Calculated properties

HSE06+D3(BJ) predicts that TaMoS₃Te (No. 156) has a bulk modulus K of 57 GPa.
MACE-MPA-0 (machine-learned potential) predicts that CsNa2As (R3m) has a G_H of 7.52 GPa, a Young's modulus E in the Hill approximation of 18.57 GPa, an elastic stiffness c11 of 33.93 GPa, an elastic stiffness c12 of 8.41 GPa, an elastic stiffness c13 of 1.44 GPa and an elastic stiffness c33 of 20.14 GPa.
GGA-PBEsol predicts that Cu₂ZnSnS₄ (No. 82) (biaxially strained by +2.4% in the (001) plane) has a ΔE vs. the undeformed cell of 5.752 meV per atom and an average of the two in-plane principal stresses (tension taken as positive) of 1.940 GPa.
PET-OMAD-S (machine-learned potential) predicts that SrLaPd₄As₄ (No. 65) has a mean atomic volume of 19.2 A^3/atom.